Simulation summary

At the r²SCAN+U+rVV10 level, Fe(CF3SO3)2·6H2O (P-1, No. 2) shows an average QTAIM atomic volume of Fe of 9.6 Å³, an average QTAIM atomic volume of H of 1.8 Å³, an average QTAIM atomic volume of C of 3.2 Å³, an average QTAIM atomic volume of S of 4.9 Å³, an average QTAIM atomic volume of O of 17.5 Å³ and an average QTAIM atomic volume of F of 15.2 Å³.

At the r²SCAN+U level, F5 O7 V4 (P1, No. 1) shows an average QTAIM atomic volume of V of 6.6 Å³, an average QTAIM atomic volume of O of 14.3 Å³ and an average QTAIM atomic volume of F of 13.3 Å³.

According to r2SCAN, Ca1 Fe1 Ge2 Ru1 (I-4m2, No. 119) has an average QTAIM atomic volume of Ca of 13.2 Å³, an average QTAIM atomic volume of Fe of 13.5 Å³, an average QTAIM atomic volume of Ru of 20.0 Å³ and an average QTAIM atomic volume of Ge of 20.2 Å³.

According to r2SCAN, Cu2 O7 S2 (C2/c, No. 15) has an average QTAIM atomic volume of Cu of 16.2 Å³, an average QTAIM atomic volume of S of 3.8 Å³ and an average QTAIM atomic volume of O of 15.5 Å³.